| crystal | system | theory | maximum decelerating force on the outgoing fragment [eV/Å] | rise of the departing fragment at the maximum attractive force [angstrom] |
|---|---|---|---|---|
| α-cristobalite SiO2(101) with 4.9 Si-CH3 per nm² | recoil ejection of Si(CH3) from the surface, kick along the outward normal to the group Si(CH3) as a whole, which has 3 Si-O bonds to the surface and whose Si lies 2.42 Å below the highest atom, 1.63 nm² cell at 0 K, one trajectory after a recoil of 27.35 eV, the departing fragment being the kicked atoms with any ligands that hung on them, less any that have broken away | r2SCAN molecular dynamics | 12.22 | 1.02 |